Simulation summary

- LaZnPb in P63/mmc, (10-14) surface: r2SCAN work function φ 3.7 eV
- LiBiGe3Te5 in R3m: r2SCAN cell volume per atom 29 Å^3/atom